DFT results

Crystal  Space group  System  Method  Electron affinity χ [eV]
Ag1 La1 O1(100) surface  P4/nmm  d_slab = 8.0 Å  HISS+SOC  2.40
Ba1 Bi1 Hg1 Na1(110) surface  F4̄3m  d_slab = 14.1 Å  r2SCAN+SOC  2.85